| compound | case | functional | remark | median over 5 cells of the minimum solution energy (relative to the free gas, negative if bound) [eV] |
|---|---|---|---|---|
| Si22C22O33H66 supercell representing low-k OSG (SiCOH) with one terminal methyl per Si | one triplet O2 molecule | PBE0-D3(BJ) on r2SCAN+rVV10 geometries | not checked against measurements; the glass is a bond-switching model; the search can miss sites where the gas takes an electron or reacts | -0.16 |
| borosilicate glass with four B to 15 Si (modelled as Si30B8O72) | one Ar atom | rev-vdW-DF2 on r2SCAN+rVV10 geometries | not checked against measurements; the glass is a bond-switching model | -0.25 |
| methyl-terminated OSG (SiCOH) with Me/Si ≈ 0.33 (Si30C10O55H30 cell) | one CH4 molecule | rev-vdW-DF2 on r2SCAN+rVV10 geometries | not checked against measurements; the glass is a bond-switching model | -0.27 |
| amorphous SiO2 (low density) | one N2 molecule | PBE0-D3(BJ) on r2SCAN+rVV10 geometries | not checked against measurements; the glass is a bond-switching model | -0.26 |